DFT results

monoclinic CsAuTe2Se (C2/c) by hybrid DFT (HSE06) (remark: doubtful: it includes the strain energy of another functional's geometry) => ΔE_mix vs. C2/c CsAuSe3 and C2/c CsAuTe3 11.99 meV atom⁻¹